{"formula": "copper (Cu)", "sg": "#225", "case": "Ru_Cu-C_i pair, 108-atom host supercell", "xc": "PBEsol on rescaled r²SCAN geometries", "remark": "not checked against measurements; only an order of magnitude, with no vibrational entropy", "log10 of the equilibrium association constant K = [XY]/([X][Y]) in dilute solution at 100 °C (pair and free-solute concentrations per host atom)": 14.4, "log10 of the equilibrium association constant K = [XY]/([X][Y]) in dilute solution at 400 °C (pair and free-solute concentrations per host atom)": 8.3}
{"formula": "3C-SiC", "sg": "F-43m", "case": "Co on Si's site, charge +1, no free-carrier scattering, 1e20 defects/cm³", "xc": "HSE06 (partly with r²SCAN force constants) + T-matrix and Boltzmann transport", "remark": "the same calculation in r2SCAN missed its lab check on dopants that give free carriers; the defect's scattering is probably a little low; may not be converged in the phonon mesh; from a small supercell, whose images affect the defect strongly", "κL reduction at 300 K [%]": 47, "1/κ_defective − 1/κ_pristine at 300 K [m K/kW]": 1.7}
{"formula": "the aqueous oxidation of the Ge-Ge bond of GeH(GeH3)(SiH3)-GeH3 (a cluster model of SiGe) by H2O2", "case": "3 further explicit waters, etchant at 1 mol/L, one-step oxidation", "xc": "LC-ωPBE-D3(BJ)/SMD//B3LYP-D4", "remark": "this method missed its lab check; the change with temperature is unreliable; B3LYP-D4 and ωB97M-V disagree, so the saddle may be misplaced; ωB97M-V's barriers for Ge and SiGe are far above those from measured etch rates", "log10(k_Eyring/s⁻¹) per bond at 80 °C with 1 mol/L etchant": -20.3}
{"formula": "MoSi2", "sg": "I4/mmm", "case": "stacking fault on (110), with a shift of 1/4[1-11], under 2% tensile biaxial strain in the plane", "xc": "DFT (r2SCAN)", "remark": "this method missed its lab check", "fault energy per unit area [mJ/m²]": 215}
{"formula": "In-Ga-Zn oxide (amorphous, 5:1:6 metal atomic ratio)", "case": "Zn atom (bonded to 5 O at 1.94 to 2.33 Å), defect-free, melt-quenched sample 1", "xc": "r²SCAN with semicore states", "remark": "such values missed their lab check; a learned potential made the glass", "⁶⁷Zn quadrupole coupling C_Q (eQV_zz/h) [MHz]": -20.3}
{"formula": "monoclinic zirconia", "sg": "#14", "case": "native zirconium interstitial, charge -1, spin 1/2, about C1 symmetry, nucleus: Zr with 7 O at 2.04 to 2.34 Å, 4.19 Å from the atom with the most spin", "xc": "DD-PBE0 on HSE06 geometries", "remark": "hardly checked against measurements for such a metal; much of the isotropic part may be the PAW potential's error; the isotropic part is numerically unsure by about 3 MHz; the orbital term is left out, and may be large; the isotropic part lacks core polarization", "⁹¹Zr isotropic hyperfine coupling constant [MHz]": -9.05}
{"formula": "Sn-doped polar orthorhombic (Pca2_1) Hf0.5Zr0.5O2 with Sn on 6.25% of the cation sites and uncompensated vacancies on 1.56% of the O sites", "case": "cell relaxed to zero stress, single Hf15Zr15Sn2O63 SQS, all units switched together through Pbcm, oxygen penetrating the cation planes", "xc": "HSE06 on r²SCAN+rVV10 geometries", "remark": "not checked against measurements", "switching barrier Eb [meV per formula unit]": 171.0}
{"formula": "decomposition of adsorbed Ni(CO)2 to adsorbed Ni(CO) and adsorbed CO on the Ni(111) surface", "xc": "r²SCAN+rVV10//rev-vdW-DF2", "remark": "the same calculation in rev-vdW-DF2 missed its lab check", "reaction barrier measured from the adsorbed reactant [eV]": 0.20}
{"formula": "isolated slab with 7 metal-atom layers built from bulk P21/c Hf0.5Zr0.5O2 in the (010) orientation", "case": "Hf and Zr ordered on alternating planes, unpassivated", "xc": "r²SCAN+rVV10", "remark": "this method missed its lab check", "percentage change from bulk in the separation of cation layers 1 and 2 (labelled from the surface inwards, mean of upper and lower faces) [%]": -8.0, "percentage change from bulk in the separation of cation layers 2 and 3 (labelled from the surface inwards, mean of upper and lower faces) [%]": 1.5, "percentage change from bulk in the separation of cation layers 3 and 4 (labelled from the surface inwards, mean of upper and lower faces) [%]": -0.3}
{"formula": "BN* + * → B* + N* on Al/Ir-terminated IrAl(110), with * a surface site", "xc": "harmonic transition-state theory on rev-vdW-DF2", "remark": "this method missed its lab check on barriers", "log10(k1/s⁻¹), forward step, T = 200 °C": -4.1, "log10(k1/s⁻¹), forward step, T = 300 °C": -1.1, "log10(k1/s⁻¹), forward step, T = 400 °C": 1.0, "log10 kb (s⁻¹ per site, unit coverages) at 300 °C": 4.3}
{"formula": "OH/H-terminated Si(100)-(2×1) (one of each per dimer, all OH on the same side of the dimer row)", "case": "band of the N-C stretch of CH3 bonded to N (mixed with the N-C stretch of CH2 bonded to C and N; skeletal bend at Hf bonded to three N and O; the higher in wavenumber of 2 such; 2 modes per cell) at the reacting site after the step O-H* + Hf(NEtMe)4 → O-Hf(NEtMe)3* + HNEtMe, in-plane cell area of 1.2 nm²", "xc": "r²SCAN+rVV10", "remark": "not checked against measurements; this method's intensities are noisy on Si and Ge, and weak ones by twofold or more; the product may have lower forms", "surface-normal component of the infrared intensity per cell [km/mol]": 41}
{"formula": "amorphous In-Ga-Zn oxide (In:Ga:Zn = 1:2:1)", "case": "O atom (neighbours Ga at 1.88 Å (which has 4 O), Ga at 1.94 Å (4 O), In at 2.19 Å (5 O), In at 2.43 Å (5 O); 2.96 Å from the defect) at an O vacancy holding one H (charge 0; as H on metal; the missing O was bonded to 3 In and 1 Ga; nearest metals Ga at 2.2 Å, In at 2.4 Å, In at 2.5 Å, In at 2.6 Å and Zn at 3.1 Å)", "xc": "HSE06 on r²SCAN geometries", "remark": "not checked against measurements; a learned potential made the glass; it may ionize in a larger cell; this form is never the stable one in HSE06", "one-third of the trace of the ¹⁷O hyperfine tensor [MHz]": -120, "¹⁷O hyperfine coupling Axx (smallest-magnitude principal value) [MHz]": -107, "principal ¹⁷O HFCC (middle in magnitude) [MHz]": -108, "¹⁷O hyperfine tensor eigenvalue of greatest magnitude [MHz]": -144}
{"formula": "electron-impact production of O⁺ from gaseous AgO with neutral Ag and 2 free electrons in the final state", "xc": "B2GP-PLYP-D3(BJ)//ωB97X-D3(BJ)", "remark": "not checked against measurements", "reaction threshold energy from thermochemistry at 0 K [eV]": 15.49}
{"formula": "Co-doped orthorhombic Pbcn Hf0.5Zr0.5O2 with 3.12% of cation sites doped and charge-compensating O vacancies on 1.56% of O sites", "case": "fully relaxed, single Zr16Hf15CoO63 SQS", "xc": "r²SCAN+rVV10", "effective coordination number of Co": 4.7, "average bond length of Co [Å]": 2.050, "effective coordination number of Hf": 5.8, "average bond length of Hf [Å]": 2.081, "effective coordination number of Zr": 5.6, "average bond length of Zr [Å]": 2.089}
{"formula": "O atom elimination from Ge(O)H2 upon gas-phase electron capture to leave the GeH2⁻ anion", "xc": "PBE0-D3(BJ)//ωB97X-D3(BJ)", "remark": "not checked against measurements", "reaction threshold energy from thermochemistry at 0 K [eV]": 3.28}
{"formula": "amorphous In-Ga-Zn oxide (In:Ga:Zn = 1:3:2)", "case": "O atom (neighbours Ga at 1.95 Å (which has 4 O), Zn at 2.01 Å (4 O), Zn at 2.11 Å (4 O), In at 2.21 Å (6 O); 2.56 Å from the defect) at interstitial H (charge 0; as H on metal; nearest metals Zn at 1.6 Å, Ga at 2.5 Å, Zn at 2.8 Å, Ga at 3.0 Å and In at 3.2 Å)", "xc": "LAK on r²SCAN geometries", "remark": "a learned potential made the glass; the structure isn't a minimum in HSE06; this form is never the stable one in HSE06", "spin-up minus spin-down s-electron count in the atomic PAW sphere [electrons]": 0.007, "atomic p spin population (PAW sphere) [electrons]": 0.132}
{"formula": "aqueous-phase oxidation of Ge(SiH3)2F-SiH3 (a cluster representing SiGe) at the Ge-Si bond by the HO2⁻ ion", "case": "multistep oxidation in 1 M etchant with 3 extra explicit solvent waters", "xc": "ωB97M-V/SMD//B3LYP-D4", "remark": "this method missed its lab check", "Gibbs energy change ΔG for forming the prereaction complex from the separated reactants at 25 °C [kJ/mol]": 7.7, "IM1 Gibbs energy minus the sum of the isolated reactant Gibbs energies (bond unbroken, T = 25 °C) [kJ/mol]": -11.5, "Gibbs free energy of TS2 (Ge–Si bond cleavage) relative to the separated reactants at 25 °C [kJ/mol]": 11.6, "Gibbs free energy of the second intermediate (bond cleaved, nothing in its place) relative to the separated reactants at 25 °C [kJ/mol]": -18.9, "Gibbs energy of the third transition state relative to the separated reactants (Ge-O forms and O-O breaks, 25 °C) [kJ/mol]": 15.9, "G(product complex) − G(separated reactants) at 25 °C [kJ/mol]": -460.9}
{"formula": "dimolybdenum carbide (Mo2C)", "sg": "#60", "case": "r2SCAN-relaxed structure, a < c < b", "xc": "DFT (PBEsol)", "resistivity–mean free path product for transport along a, constant-λ approximation [×10⁻¹⁶ Ω m²]": 9.50, "(ρ₀λ)_b, constant mean free path [×10⁻¹⁶ Ω m²]": 13.8, "ρλ along the c axis at constant λ [×10⁻¹⁶ Ω m²]": 9.43, "ρλ product (constant mean free path, from the direction-averaged conductivity) [×10⁻¹⁶ Ω m²]": 10.6}
{"formula": "amorphous In-Ga-Zn oxide (In:Ga:Zn = 4:1:1)", "case": "Zn atom (bonded to 3 O; to 4 O without the defect; 1.71 Å from the defect) at an O vacancy holding one H (charge -1; as H on metal; the missing O was bonded to 1 In and 2 Ga; nearest metals Zn at 1.7 Å, In at 1.8 Å, In at 2.3 Å, In at 2.4 Å and Ga at 3.5 Å)", "xc": "DFT (r2SCAN)", "remark": "such values missed their lab check; a learned potential made the glass; metals trap two of the electrons, and in HSE06 such forms are almost never as stable as charge +1", "⁶⁷Zn quadrupole coupling C_Q (eQV_zz/h) [MHz]": -14.8, "electric field gradient asymmetry parameter": 0.71}
{"formula": "isolated H⁰–Te⁰ atom pair", "case": "lowest-lying state found, central collision (b = 0), energy in the centre-of-mass frame", "xc": "scalar-relativistic LDA", "remark": "not checked against measurements", "r_min at 1000 eV [Å]": 0.2061, "r_min at 3000 eV [Å]": 0.1101}
{"formula": "clean (110)-oriented NiAl surface", "case": "Mo atom (bonded to 2 O and 2 Cl, and to Ni of the surface) of intact adsorbed MoO2Cl2, areal coverage of 1.08 per square nanometer", "xc": "r²SCAN+rVV10", "length of the Mo–O bond [Å]": 1.81, "length of the Mo–Cl bond [Å]": 2.57, "Mo–Ni bond length to the surface [Å]": 2.23, "vertical position with respect to the top non-H surface atom prior to adsorption [Å]": 1.9}
{"formula": "I atom elimination from InHI2 upon gas-phase electron capture to leave the InHI⁻ anion", "xc": "ωB97M-V//ωB97X-D3(BJ)", "remark": "not checked against measurements", "reaction threshold energy from thermochemistry at 0 K [eV]": 0.42}
{"formula": "In-Ga-Zn oxide (amorphous, 4:2:3 metal atomic ratio)", "case": "Ga atom (bonded to 5 O; 2.77 Å from the defect) at interstitial H (charge +1; as a hydroxyl; nearest metals Zn at 2.5 Å, Zn at 2.5 Å, In at 2.5 Å, Ga at 2.8 Å and Ga at 2.8 Å)", "xc": "DFT (r2SCAN)", "remark": "not checked against measurements; a learned potential made the glass; without the cell's charged background, about 0.2 eV higher per unit of positive charge; with the core hole its sign may differ", "initial-state Ga 1s core-level binding energy shift relative to the Ga average in the defect-free film [eV]": -0.03, "Ga 1s binding energy shift in the initial-state approximation, relative to the same atom without the defect [eV]": 0.09}
{"formula": "wurtzite GaN alloyed with Y at 8.33% of the cation sites", "case": "single-domain (0001) epitaxial film, -2% biaxial strain, alloy modeled by one Ga44Y4N48 SQS", "xc": "r²SCAN+rVV10", "remark": "not checked against measurements", "stiffness matrix element C11 [GPa]": 347, "stiffness matrix element C12 [GPa]": 160, "stiffness matrix element C13 [GPa]": 121, "stiffness matrix element C33 [GPa]": 370, "stiffness matrix element C44 [GPa]": 79}
{"formula": "gaseous CHI3", "xc": "PBE0-D3(BJ)", "μ [D]": 0.58, "highest occupied molecular orbital eigenvalue, ε_HOMO [eV]": -7.26, "computed ΔE_HOMO-LUMO [eV]": 4.54, "zero-point vibrational energy [kJ/mol]": 44.3, "molar entropy under standard conditions of pressure, 298 K [J/(mol K)]": 354, "harmonic vibrational frequency of the most intense IR band [cm⁻¹]": 606}
{"formula": "the gas-phase reaction CoCp(CO) + SiH3OH → CoH(OSiH3)Cp(CO)", "case": "second reactant: a molecular model of a lone silanol, in its smallest model; surface modeled: silica", "xc": "ωB97X-D3(BJ)", "activation entropy ΔS‡ at 298 K and 1 bar for the singlet pathway from isolated reactants [J/(mol K)]": -186.8, "zero-point energy of the singlet transition state relative to the separated reactants [kJ/mol]": -1.4}
{"formula": "gas-phase dissociation SbMe⁻ → Sb + CH3⁻", "xc": "ωB97M-V//ωB97X-D3(BJ)", "remark": "not checked against measurements", "ΔE_diss(0 K) [eV]": 3.07}
{"formula": "clean (0001) surface of ruthenium", "case": "reaction SiMe2(nBu)(NMe2) → C8H20NSi* + H* (by C-H scission; SiMe2(nBu)(NMe2) = butyl(dimethylamino)dimethylsilane), 1.01 nm² periodic slab, gas held at 10 Pa", "xc": "transition-state theory on r²SCAN+rVV10", "remark": "this method missed its lab check on sticking probabilities; crowded by its periodic images", "Arrhenius activation energy of the surface reaction starting from the adsorbed state at 250 °C [eV]": 0.16, "log10 of the prefactor of the reaction from the adsorbed state in s⁻¹ at 250 °C": 12.2, "log10 of the rate constant from the adsorbed state in s⁻¹ at 250 °C": 10.6, "log10 of the reverse rate constant in s⁻¹ at 250 °C": 2.8, "log10 of the reaction probability at 250 °C": 0.0}
{"formula": "O at an interstitial site in amorphous In-Ga-Zn oxide (In:Ga:Zn = 3:1:1 at. ratio)", "case": "peroxide when q = 0, with d(O–In) = 2.19, 2.25 Å for one O, d(O–Zn) = 2.05 Å and d(O–In) = 2.23 Å for the other", "xc": "hybrid DFT (HSE06)", "remark": "a learned potential made the glass; not checked against measurements, and a related check on crystals missed; the RPA puts such levels lower in energy; one site in one model; includes a lasting rearrangement of the glass", "(0/2-) thermodynamic transition level below the conduction band edge [eV]": 0.61}
{"formula": "freestanding (112)-oriented tetragonal HfO2 (P42/nmc) thin film with a thickness of 8 cation layers", "case": "Miller indices referred to a 3.6 × 3.6 × 5.2 Å cell, NH substituted for O, 1 per 36 Å² surface cell on each side", "xc": "r²SCAN+rVV10", "remark": "not checked against measurements; it may have no barrier to the lower form; only metastable", "interlayer spacing between cation layers 1 and 2 (numbered from the surface, averaged over both faces) [Å]": 1.545, "interlayer spacing between cation layers 2 and 3 (numbered from the surface, averaged over both faces) [Å]": 1.948, "interlayer spacing between cation layers 3 and 4 (numbered from the surface, averaged over both faces) [Å]": 1.767, "interlayer spacing between cation layers 4 and 5 (numbered from the surface, averaged over both faces) [Å]": 1.843}
{"formula": "beta-silicon nitride", "case": "gallium replacing silicon", "xc": "r²SCAN with HSE06 band edges", "remark": "this method missed its lab check", "most positive thermodynamically stable charge state [e]": 0.00, "lowest thermodynamically stable charge state [e]": -1}
{"formula": "reaction Ni(CH2CHCH2)2(g) + SiH4(g) → Ni(CH2CHCH2)(SiH3)(g) + CH3CHCH2(g)", "xc": "ωB97X-D3(BJ)", "activation entropy ΔS‡ at 298 K and 1 bar for the singlet pathway from isolated reactants [J/(mol K)]": -136.3, "zero-point energy of the singlet transition state relative to the separated reactants [kJ/mol]": 5.7}